First-principles data

crystal	space group	theory	formation energy [eV/atom]
rhombohedral Lu<sub>6</sub>MoO<sub>12</sub>	-	r²SCAN	-3.53
Ag<sub>2</sub>Cr<sub>3</sub>Hf<sub>4</sub>Si<sub>3</sub>O<sub>24</sub>	P1	r²SCAN	-2.59